Computed values

| compound | symmetry | case | functional | remark | result |
|---|---|---|---|---|---|
| CH₂CO* → CH₂* + CO* on Ni(111) | - | - | harmonic transition-state theory on rev-vdW-DF2 | this method missed its lab check on barriers | lg(k_fwd/s⁻¹) at 200 °C 10.5; lg(k_fwd/s⁻¹) at 300 °C 11.0; lg(k_fwd/s⁻¹) at 400 °C 11.4; log10 of the site-normalized backward rate constant in s⁻¹ at unit coverages, 300 °C 2.2; log10 of the probability of reaction per surface impingement from the gas at 300 °C 0.0 |
| gas-phase reaction BiCl2(OMe) → BiCl2 + OMe | - | - | a collision-limit estimate on ωB97M-V//PBE0-D3(BJ) | not checked against measurements | log₁₀ of the upper-bound high-pressure-limit rate coefficient in s⁻¹ at 200 °C -8.5; log₁₀ of the upper-bound high-pressure-limit rate coefficient in s⁻¹ at 300 °C -3.8; log₁₀ of the upper-bound high-pressure-limit rate coefficient in s⁻¹ at 400 °C -0.5 |
| H-covered Mo(110) at a coverage of 10.7 H atoms/nm², starting from the clean surface | - | reaction 1/2 H2(g) → H(surface), lateral cell area of 0.84 nm² | r²SCAN+rVV10 | this method missed its lab check | coverage-averaged reaction energy, 0 → this coverage -0.82 eV; ΔEr averaged over the coverage interval starting at 7.2 nm⁻² and ending at this coverage -0.79 eV |
| Zr | P6₃/mmc, No. 194 | Ru hopping between interstitial positions | DFT (r2SCAN) | - | Ru magnetic moment at the saddle point 0.0 Bohr magnetons; saddle-point relaxation volume 15.5 Å3; nearest ruthenium-zirconium distance at the transition state 2.46 Å |